DFT results

At the transition-state theory on optB88-vdW//r2SCAN+rVV10 (no better than guessing on published processes) level, the initial uptake of PH3 with no inhibitor on Cl-Si(100) (2×1, singly terminated dimer atoms) relative to a-SiO2 at a surface OH coverage of 4.1 nm⁻² (at 10 Pa precursor) (remark: r2SCAN+rVV10 missed its lab check on sticking probabilities; first steps on ideal surfaces, not a film's selectivity; one patch of a glass that a learned potential made; the limits are for a further step that takes 1 s or no time; the slab has a lower form; this approach missed its lab check on selectivity) shows a lower limit of log10 of the uptake rate on Cl-terminated Si over that on SiO2 (400 °C) of 7.7, a lower limit of log10 of the uptake rate on Cl-terminated Si over that on SiO2 (500 °C) of 6.6, a lower limit of log10 of the uptake rate on Cl-terminated Si over that on SiO2 (600 °C) of 5.8, a upper limit of log10 of the uptake rate on Cl-terminated Si over that on SiO2 (400 °C) of 11.5, a upper limit of log10 of the uptake rate on Cl-terminated Si over that on SiO2 (500 °C) of 10.1 and a upper limit of log10 of the uptake rate on Cl-terminated Si over that on SiO2 (600 °C) of 9.0.